Calculated properties

Al1 Ni1 in #221, randomly distributed substitutional Re on Ni sites, 2.8 defects per 100 lattice sites, i.e. 6% of the Ni sublattice
functional: DFT (PBEsol)
shortest distance from Re to the nearest Re: 2.98 Å
shortest distance from Re to the nearest Ni: 2.83 Å
shortest distance from Re to the nearest Al: 2.49 Å
shortest distance from Ni to the nearest Ni: 2.77 Å
shortest distance from Ni to the nearest Al: 2.42 Å
shortest distance from Al to the nearest Al: 2.77 Å